Zn6Mn5Ge3N14 in P3 (double counting: following, bands: r2scan, kelvin: 600, wavelength: 5000) was studied in r2SCAN+DMFT at 600 K with no U on the anions, where its paramagnet's gap in DMFT's optics equals 0.0 eV, its reflectance at 5000 nm by DMFT equals 66 %, its absorption coefficient at 5000 nm by DMFT equals 12.1 per μm, its weight of the conductivity under 0.5 eV by DMFT, as a share of the bands' equals 64 %, its solar absorptance of a metal's flat surface by DMFT equals 70 % and its daylight transmittance of a metal's 10 nm film by DMFT equals 61 %.
Within r2SCAN+DMFT at 600 K with no U on the anions, Sc2NbN3 in I4/mmm (double counting: following, bands: r2scan, kelvin: 600, wavelength: 633) is found to have a paramagnet's gap in DMFT's optics of 0.0 eV, a reflectance at 633 nm by DMFT of 65 %, an absorption coefficient at 633 nm by DMFT of 41.9 per μm, a weight of the conductivity under 0.5 eV by DMFT, as a share of the bands' of 95 %, a solar absorptance of a metal's flat surface by DMFT of 39 % and a daylight transmittance of a 10 nm film by DMFT of 69 %.
Within r2SCAN+DMFT at 600 K with no U on the anions, CuMn2Te3 in Imm2 (double counting: following, bands: r2scan, kelvin: 600, wavelength: 5000) is found to have a paramagnet's gap in DMFT's optics of 0.0 eV, a reflectance at 5000 nm by DMFT of 81 %, an absorption coefficient at 5000 nm by DMFT of 20.9 per μm, a weight of the conductivity under 0.5 eV by DMFT, as a share of the bands' of 85 %, a solar absorptance of a metal's flat surface by DMFT of 74 % and a daylight transmittance of a metal's 10 nm film by DMFT of 81 %.
Within r2SCAN+DMFT at 600 K with no U on the anions, TiTaO4 in Pmn21 (double counting: following, bands: r2scan, kelvin: 600, wavelength: 5000) is found to have a paramagnet's gap in DMFT's optics of 0.0 eV, a reflectance at 5000 nm by DMFT of 77 %, an absorption coefficient at 5000 nm by DMFT of 20.6 per μm, a weight of the conductivity under 0.5 eV by DMFT, as a share of the bands' of 86 %, a solar absorptance of a flat surface by DMFT of 73 % and a daylight transmittance of a metal's 10 nm film by DMFT of 90 %.
Within r2SCAN+DMFT at 600 K with a fixed double counting, Ca4MnGe in P4/nmm (double counting: fixed, kelvin: 600, wavelength: 555) is found to have a paramagnet's gap in DMFT's optics of 0.0 eV.
LiNi3O4 in Pm-3m (double counting: following, bands: r2scan, kelvin: 600, wavelength: 5000) was studied in r2SCAN+DMFT at 600 K with no U on the anions, where its paramagnet's gap in DMFT's optics equals 0.0 eV, its reflectance at 5000 nm by DMFT equals 78 %, its absorption coefficient at 5000 nm by DMFT equals 19.4 per μm, its weight of the conductivity under 0.5 eV by DMFT, as a share of the bands' equals 17 %, its solar absorptance of a flat surface by DMFT equals 60 % and its daylight transmittance of a metal's 10 nm film by DMFT equals 70 %.
Within r2SCAN+DMFT at 600 K with no U on the anions, ScTiN2 in R-3m (double counting: following, bands: r2scan, kelvin: 600, wavelength: 633) is found to have a paramagnet's gap in DMFT's optics of 0.0 eV, a reflectance at 633 nm by DMFT of 37 %, an absorption coefficient at 633 nm by DMFT of 28.2 per μm, a weight of the conductivity under 0.5 eV by DMFT, as a share of the bands' of 97 %, a solar absorptance of a metal's flat surface by DMFT of 45 % and a daylight transmittance of a 10 nm film by DMFT of 75 %.
Sc7Ti4N12 in P-1 (double counting: following, bands: r2scan, kelvin: 600, wavelength: 5000) was studied in r2SCAN+DMFT at 600 K with no U on the anions, where its paramagnet's gap in DMFT's optics equals 0.0 eV, its reflectance at 5000 nm by DMFT equals 90 %, its solar absorptance of a flat surface by DMFT equals 71 % and its daylight transmittance of a metal's 10 nm film by DMFT equals 58 %.
Within r2SCAN+DMFT at 600 K with no U on the anions, HfTi3N5 in Cmcm (double counting: following, bands: r2scan, kelvin: 600, wavelength: 5000) is found to have a paramagnet's gap in DMFT's optics of 0.0 eV, a reflectance at 5000 nm by DMFT of 84 %, a solar absorptance of a flat surface by DMFT of 67 % and a daylight transmittance of a metal's 10 nm film by DMFT of 63 %.
Co2AlSi2 in P-3m1 (double counting: fixed, bands: r2scan, kelvin: 600, wavelength: 5000) was studied in r2SCAN+DMFT at 600 K with a fixed double counting, where its paramagnet's gap in DMFT's optics equals 0.0 eV, its reflectance at 5000 nm by DMFT equals 94 %, its absorption coefficient at 5000 nm by DMFT equals 41.5 per μm, its weight of the conductivity under 0.5 eV by DMFT, as a share of the bands' equals 91 %, its solar absorptance of a flat surface by DMFT equals 52 % and its daylight transmittance of a metal's 10 nm film by DMFT equals 39 %.
Hf2FeCo in Fm-3m (double counting: fixed, bands: r2scan, kelvin: 600, wavelength: 5000) was studied in r2SCAN+DMFT at 600 K with a fixed double counting, where its paramagnet's gap in DMFT's optics equals 0.0 eV, its reflectance at 5000 nm by DMFT equals 90 %, its absorption coefficient at 5000 nm by DMFT equals 36.0 per μm, its weight of the conductivity under 0.5 eV by DMFT, as a share of the bands' equals 82 %, its solar absorptance of a flat surface by DMFT equals 45 % and its daylight transmittance of a metal's 10 nm film by DMFT equals 22 %.
Mn2CrO6 in P42/mnm (double counting: following, bands: pbesol, kelvin: 600, wavelength: 633) was studied in PBEsol+DMFT at 600 K with a U on the anions (remark: as a metal, which may be false), where its paramagnet's gap in DMFT's optics equals 0.0 eV, its reflectance at 633 nm by DMFT equals 25 %, its absorption coefficient at 633 nm by DMFT equals 11.2 per μm, its weight of the conductivity under 0.5 eV by DMFT, as a share of the bands' equals 3 %, its solar absorptance of a metal's flat surface by DMFT equals 76 % and its daylight transmittance of a metal's 10 nm film by DMFT equals 62 %.